Computed values

## gaseous SiH2(OMe2), name: (dimethyl ether)dihydridosilicon
G0W0@ωB97X-D3(BJ)//ωB97X-D3(BJ) results
vertical ionization energy from occupied level 7 (counted from the HOMO, degenerate levels as one): 15.5 eV
vertical ionization energy from occupied level 8 (counted from the HOMO, degenerate levels as one): 17.6 eV
vertical ionization energy from occupied level 9 (counted from the HOMO, degenerate levels as one): 17.7 eV
vertical ionization energy from occupied level 10 (counted from the HOMO, degenerate levels as one): 18.6 eV

## diffusion of the interstitial C along the coincidence interface of tetragonal WSi2(110) with Ta-terminated WC-type TaN(0001), 4:9 lattice match, 0.2° rotation, strains of 3.1% and 2.3% in TaN
DFT (PBEsol) results
remark: the same calculation in r2SCAN missed its lab check; an idealized interface
diffusion barrier along [1̄11]: 1.97 eV
in-plane migration barrier perpendicular to [1̄11]: 2.26 eV
lowest activation energy for migration along the boundary minus that in the bulk: 1.05 eV
migration barrier in the easiest direction minus the bulk's, plus the segregation energy: -3.15 eV

## the reaction SiBrN(CH3)2* → SiN(CH3)2* + Br* on Si-terminated Mo5Si3(110)
harmonic transition-state theory on rev-vdW-DF2 results
remark: this method missed its lab check on barriers
log10 of the forward rate constant in s⁻¹ at 200 °C: 8.9
log10 of the forward rate constant in s⁻¹ at 300 °C: 9.6
log10 of the forward rate constant in s⁻¹ at 400 °C: 10.1
300 °C reverse rate constant per site at unit coverages, log10(k/s⁻¹): 3.8

## a free-standing (110) film of 6 cation layers cut from rutile (P42/mnm) TiO2, 2×1 cell, bare, doped with 2 Dy for Ti and 1 O vacancy per 38 Å² cell, dopants in the outermost cation layer
r2SCAN+rVV10 results
remark: this method missed its lab check; includes a lasting rearrangement of the host
E_seg(Dy) vs. slab center, negative means segregation is favored: -0.502 eV per Dy

## inward O diffusion at Ru(101̄0), O coverage 14.4 nm⁻² (10 per cell), least strongly bound atom, lowest-energy subsurface site at depth ≤ 2.15 Å → lowest-energy site at depth 2.15–4.3 Å, others stay on the surface
BEEF-vdW on rescaled rev-vdW-DF2 geometries results
remark: not checked against measurements
overall classical barrier height (ZPE excluded): 2.12 eV

## pristine Pd(111), N atom (in C2H6N; bonded to 2 C, and to 2 Pd of the surface) of the adsorbed product of the step Ti(NMe2)4 → Ti(NMe2)3* + NMe2*, surface concentration Γ = 0.95 nm⁻²
r2SCAN+rVV10 results
remark: the product may have lower forms
r(N-C): 1.46 Å
shortest N–Pd_surf bond distance: 2.07 Å
longest N–Pd bond length to the surface: 2.19 Å
perpendicular height above the outermost heavy atom of the adsorbate-free substrate: 1.8 Å

## ferroelectric orthorhombic HfO₂, substitutional magnesium impurity at the hafnium site neighboring a substitutional nitrogen impurity at the oxygen site (Mg_Hf–N_O), charge +2, spin 1/2, on the O site with 3 Hf at a mean 2.10 Å, about C1 symmetry, nucleus: Hf with 6 O at 2.05 to 2.22 Å and 1 N at 2.31 Å, 2.31 Å from the atom with the most spin
r2SCAN on HSE06 geometries results
remark: the electron may be partly the host's own; the isotropic part lacks core polarization
isotropic hyperfine coupling constant of ¹⁷⁷Hf: -9.99 MHz
¹⁷⁷Hf dipolar HFC A_dip (A∥ = A_iso + 2A_dip): 1.03 MHz

## gaseous TiH, name: titanium monohydride
CCSD(T)//ωB97X-D3(BJ) results
adiabatic electron affinity (AEA): 0.83 eV

## Zr at the Ru(0001)/TiN(111) coincidence interface with Ti-terminated TiN, on the most open Ru position, 1 solute per 1.01 nm², 16:13 surface-cell ratio, 13.9° in-plane rotation, TiN under 0.3% and 0.3% strain
DFT (r2SCAN) results
remark: not checked against measurements; an idealized interface, with no sites tried inside the TiN
impurity segregation energy with respect to the substitutional position in bulk Ru (negative = attractive): 0.18 eV

## bare Si(100) in the p(2×2) buckled-dimer reconstruction, Mo atom (bonded to 2 O and 2 Cl) of intact adsorbed MoO2Cl2, surface concentration Γ = 0.85 nm⁻²
PBEsol ΔSCF on r2SCAN+rVV10 geometries results
remark: not checked against measurements; at best metastable, as a reacted form is lower; less sure, as electrons probably drifted into a level that the hole pulls down; about the mean of a spin-split line; less sure for a transition metal in a compound
Mo 3d5/2 CLS (reference: Mo bonded to 2 O and 2 Cl in MoO₂Cl₂ gas): -4.39 eV

## reaction ScI3* + Al* → ScI2* + AlI* on Al/Sc-terminated Al3Sc(111) precovered with 16.4 Al per nm², surface cell area 1.16 nm²
harmonic transition-state theory on RPBE//rev-vdW-DF2 results
remark: the surface itself rearranges; the layer rearranges into a lower form than its reference; an adsorbed state may be short-lived; a lower minimum lies just before the saddle; may be too fast, as any rise to the separated fragments isn't counted
common logarithm of the rate constant of the forward reaction in s⁻¹ per site, at 200 °C and unit coverages: 5.6
common logarithm of the rate constant of the forward reaction in s⁻¹ per site, at 300 °C and unit coverages: 6.8
common logarithm of the rate constant of the forward reaction in s⁻¹ per site, at 400 °C and unit coverages: 7.6

## zinc-blende GaP (F-43m), Rh on Ga's site, net spin 2 μB at charge 0 and 3 μB at charge -1, in a metastable form at charge 0
hybrid DFT (HSE06) results
remark: such values missed their lab check
reorganization energy in charge state 0, from the optimized geometry of charge state -1: 0.18 eV
HR factor, q = 0, starting at the q = -1 geometry: 8.9
effective phonon energy ħΩ in charge state 0, along the 0/-1 configuration coordinate: 18 meV
reorganization energy in charge state -1, from the optimized geometry of charge state 0: 0.19 eV
HR factor, q = -1, starting at the q = 0 geometry: 9.1
effective phonon energy ħΩ in charge state -1, along the 0/-1 configuration coordinate: 19 meV

## Si2N2O (Cmc21), Ti on Si's site, net spin 0 μB at charge 0 and 1 μB at charge -1
hybrid DFT (HSE06) results
remark: such barriers missed their lab check, and real ones can be far lower
classical barrier to electron trapping by the defect in charge state 0, from configuration-coordinate curves: 0.52 eV
non-radiative electron-capture barrier by Marcus theory, starting from charge state 0: 0.46 eV

## C diffusion along the coincidence interface of Cu(111) with C-terminated 3C-SiC(-1-1-1), 13:9 lattice match, 13.9° rotation, strains of -1.4% and -1.4% in SiC
DFT (r2SCAN) results
remark: this method missed its lab check; an idealized interface
substitutional C energy relative to the most stable C site there: 0.14 eV
energy of C in the interstitial position above its ground-state configuration there: 0.00 eV

## molybdenum silicide (Mo₃Si) (Pm3̄n, cubic), interstitial indium diffusion
RPBE on r2SCAN geometries results
remark: not checked against measurements
3D migration barrier: 2.76 eV
transition-state solution energy of In, highest saddle, vs. elemental bulk In: 10.33 eV

## β-Si₃N₄, substitutional carbon impurity at the nitrogen site neighboring hydrogen at an interstitial site (C_N–Hᵢ), N sublattice position coordinated by 3 Si atoms, mean separation 1.74 Å, total spin magnetization 1 μB (charge state -1), 0 μB (charge state -2), metastable state of the -1 defect
HISS + one-dimensional multiphonon theory with HSE06 coupling results
remark: one charge is never the lowest (negative U); the pair isn't bound at some charges; one vibration describes it poorly; such values missed their lab check badly, and real capture can be far faster
direct multiphonon electron capture cross-section at 300 K, charge state -1: 2.5e-18 cm²

## Si-N bond breaking by 2 HF (aqueous, Si3N4 cluster model Si(NHSiH₃)₂(NH₂)-NH₂), associative mechanism, 3 additional explicit waters, preformed etchant complex at 1 mol/L
ωB97M-V/SMD//B3LYP-D4 results
remark: this method missed its lab check
electronic energy of the entrance-channel complex relative to the separated-reactant asymptote: -71.0 kJ mol⁻¹
electronic energy of the first transition state (Si–F bond formation with hydrogen transfer) with respect to the isolated reactants: -66.8 kJ mol⁻¹
first-intermediate (adduct) electronic energy relative to the free reactants: -120.6 kJ mol⁻¹
electronic energy ΔE of the second TS (transfer of 2 H) measured from the separated reactants: -98.7 kJ mol⁻¹
electronic energy of the second intermediate (adduct) relative to the isolated reactants: -160.5 kJ mol⁻¹
electronic energy change from the separated reactants to transition state 3 (Si-N bond dissociation): -104.6 kJ mol⁻¹

## amorphous In-Zn oxide (In:Zn = 1:1), In atom (bonded to 6 O; 3.75 Å from the defect) at an O vacancy holding two H (charge 0; as two H on metals; the missing O was bonded to 2 In and 2 Zn; nearest metals Zn at 2.0 Å, In at 2.1 Å, Zn at 2.5 Å, In at 2.7 Å and In at 3.4 Å)
HSE06 on r2SCAN geometries results
remark: such values missed their lab check, which had only other elements; a learned potential made the glass; the structure isn't a minimum in HSE06
C_Q (e²qQ/h) of ¹¹⁵In: 153 MHz

## hydroxylated (0001) surface of α-Al₂O₃ at a bridging OH coverage of 15.3 nm⁻², band of the O-H stretch of OH bonded to two Al (mixed with the O-H stretch of weakly hydrogen-bonded OH bonded to two Al; one mode per cell) at the reacting site before the step O-H* + (O)2MoF4* → (O)3MoF3* + HF (earlier: MoF6 binds at O-H and loses F as HF, then the grafted group loses F as HF to another O-H), cell area 1.4 nm²
r2SCAN+rVV10 results
remark: such values missed their lab check in r2SCAN+rVV10
harmonic frequency: 3794 cm⁻¹
harmonic frequency with H replaced by D: 2761 cm⁻¹

## amorphous InGaZnO_x (In/Ga/Zn molar ratio 3/1/1), O atom (bonded to 2 In and 1 Ga; 3.18 Å from the defect) at interstitial H (charge -1; as a hydroxyl; nearest metals Ga at 2.6 Å, Ga at 2.7 Å, In at 2.7 Å, In at 2.8 Å and In at 3.2 Å)
HSE06 on r2SCAN geometries results
remark: such values missed their lab check; a learned potential made the glass; metals trap two of the electrons, and in HSE06 such forms are almost never as stable as charge +1
¹⁷O quadrupole coupling constant (C_Q): 5.67 MHz

## MFM capacitor at V = 0 (film: Pca21 Hf₀.₅Zr₀.₅O₂ (111), both electrodes: Ru (0001)), 6 cation planes thick, ordered alloy, hcp Ru strained to fit the film, single domain, polarization counted from cubic fluorite, with Ga in place of all the outermost cations and 1/2 O removed for each outermost cation at its top interface, polarized away from the top interface
RPBE on r2SCAN+rVV10 geometries results
remark: the same calculation in HSE06 missed its lab check
E_C − E_F at the interface that the polarisation points away from: 1.99 eV
electron injection barrier at the electrode to which the polarization points: 1.81 eV
p-type SBH (polarization away from the interface): 2.06 eV
p-type SBH (polarization into the interface): 2.24 eV

## SiH3 adsorbed on Si-terminated tetragonal WSi2(112) precovered with 4.8 CH3 per nm², 1.24 nm² cell
r2SCAN+rVV10//rev-vdW-DF2 results
remark: the same calculation in rev-vdW-DF2 missed its lab check on clean surfaces; an adsorbed state may be short-lived
change in E_ads with respect to the pristine surface (positive = less strongly bound): 0.73 eV

## ring opening of adsorbed cyclo[C(CH₃)N(CH₃)SiN(CH₃)] to SiN(C(CH₃)(NCH₃))(CH₃)* on Co(0001)
optB88-vdW//rev-vdW-DF2 results
remark: the same calculation in rev-vdW-DF2 missed its lab check
forward barrier E_a,fwd, referenced to the adsorbed reactant: 0.35 eV

## amorphous InGaZnO4 (cooled at 270 K/ps), O atom (bonded to 1 In, 1 Ga and 2 Zn; 3.86 Å from the defect) at an O vacancy with one H 2.3 Å away (charge -1; as H on metal; the missing O was bonded to 2 In and 2 Zn; the metals nearest to the vacant site are Zn at 1.6 Å, In at 1.8 Å, Zn at 1.9 Å, In at 2.3 Å and Ga at 3.4 Å)
LAK on r2SCAN geometries results
remark: such values missed their lab check; a learned potential made the glass; it may ionize in a larger cell; metals trap two of the electrons, and in HSE06 such forms are almost never as stable as charge +1
¹⁷O quadrupole coupling constant (C_Q): -1.37 MHz

## amorphous InGaZnO_x (In/Ga/Zn molar ratio 1/2/1), Ga atom (bonded to 4 O; 3.18 Å from the defect) at an O vacancy with two H 2.2 and 4.7 Å away (charge +2; as one H on metal and a hydroxyl; the missing O was bonded to 2 In, 1 Ga and 1 Zn; the metals nearest to the vacant site are Zn at 2.0 Å, Ga at 2.1 Å, In at 2.5 Å, In at 2.9 Å and Ga at 3.2 Å)
LAK on r2SCAN geometries results
remark: such values missed their lab check; a learned potential made the glass
⁷¹Ga quadrupole coupling constant (C_Q): 14.7 MHz

## zinc oxide (ZnO), interstitial platinum diffusion, path: the lowest for long-range travel within one plane, charge 0
DFT (PBEsol) results
remark: a rival form or path lies close; not checked against measurements
lowest eigenvalue of the saddle-point elastic dipole tensor relative to the orientation-averaged ground state (positive for lattice expansion): -2.9 eV
ΔP_2 (ΔP_1 ≤ ΔP_2 ≤ ΔP_3), principal values of the saddle-point elastic dipole minus the orientation-averaged ground-state dipole, positive = expansive: 0.1 eV
maximum eigenvalue of the elastic dipole difference P_saddle − ⟨P_gs⟩, with ⟨ ⟩ the average over orientations (positive = expansive): 2.9 eV

## PbZr₀.₅Ti₀.₅O₃(001) thin-film capacitor (polar tetragonal P4mm phase) with Ni-terminated NiAl(001) electrodes at zero bias (short circuit), 16 cation planes thick, ending in (Zr,Ti)O2 below and PbO above, ordered alloy, CsCl-type NiAl strained to fit the film, abrupt single-domain model, polarized toward the top interface, at the interface that the polarization points toward
r2SCAN+rVV10 results
remark: not checked against measurements
distance between the film's outermost cation plane and the first electrode plane: 2.22 Å
rumpling of the electrode's first atomic plane: 0.39 Å
Q_Bader/A of the electrode's nearer half: -0.74 e/nm²
⟨q_Bader⟩ of the film's outermost O atoms: -1.22 e
signed distance from the film's outermost cation plane to its outermost oxygen atom (outward positive): -0.19 Å

## aluminum nitride (AlN), substitutional palladium impurity at the aluminum site (Pd_Al), charge -1, spin 1, about Cs symmetry, nucleus: N with 4 Al at 1.90 to 1.91 Å, 3.04 Å from the atom with the most spin
hybrid DFT (HSE06) results
PAW-sphere p spin population of the atom: 0.020 electrons

## Ir(111) with 0.25 ML of O in fcc hollows, (2×2), band of the symmetric Ru-C stretch of CH bonded to two C and Ru (one mode per cell) at the reacting site after the step RuCp2 → C10H9Ru* + H* (RuCp2 dissociates at a C-H bond of a ring), cell area 1.0 nm²
r2SCAN+rVV10 results
remark: the product may have lower forms
mean bond length ⟨r⟩ of the stretching bonds: 2.216 Å
Cartesian IFC between the bonded atoms in the bond direction: 5.3 eV/Å²
contribution of the assigned motion to the band: 72 %

## the intermediate in the aqueous cleavage of the Ge-O bond of GeH(SiH3)2-OH (a cluster model of SiGe) by HF, 3 further explicit waters, etchant at 1 mol/L, associative path; at this point: adduct
ωB97M-V/SMD//B3LYP-D4 results
Ge–O(leaving group) Wiberg bond index: 0.16
partial charge on the central Ge from IAO population analysis: 0.50 e
q_IAO(leaving O): -0.76 e
bond order (Wiberg) of the new Ge–F linkage: 0.47

## oxygen vacancy with incorporated hydrogen near the interface between amorphous HfO₂ and the amorphous Al₂O₃ beneath it, a-Al₂O₃ side of interface 1, d = 0.9 Å
hybrid DFT (HSE06) results
remark: one site in one model; a metastable level; the glass itself may hold the carrier; this method missed its lab check
(+1/0) charge transition level above the VBM of amorphous HfO₂: 5.01 eV

## pre-reaction complex of the gas-phase protolysis WO(CH₃O)Cl₃ + CH₃OH → WO(CH₃O)₂Cl₂ + HCl, singlet state
PW6B95-D3(BJ)//ωB97X-D3(BJ) results
remark: not checked against measurements
relative enthalpy at 298 K (vs. separated reactants): -68.2 kJ mol⁻¹